We ran r2SCAN meta-GGA on trigonal Mn₂Ni₃Ga in #164 and found that its interband ε2 at 0.5 eV is 44, its interband ε2 at 0.75 eV is 27, its interband ε2 at 1 eV is 9.5, its interband ε2 at 1.25 eV is 9.5, its interband ε2 at 1.5 eV is 11 and its interband ε2 at 2 eV is 13.

When Y2CoGeO6 in P21/c is calculated with r²SCAN+U shifted to the HSE06 gap, the long-wavelength refractive index is 1.99, the high-frequency dielectric constant is 3.95, the refractive index at 589 nm is 2.02, the long-wavelength birefringence is 0.031, the birefringence Δn at 589 nm is 0.033 and the Abbe number is 46.

When monoclinic K₂Na₂CeO₄ in #12 is calculated with r2SCAN meta-GGA, the calculated min. direct gap is 2.60 eV.

We ran r2SCAN meta-GGA on cubic LiRhPdIn in #216 and found that its Drude plasma frequency is 5.40 eV, its rms electron group velocity at EF is 8.28 ×10⁵ m/s and its interconnect figure of merit ρλ is 15.1 ×10⁻¹⁶ Ω m².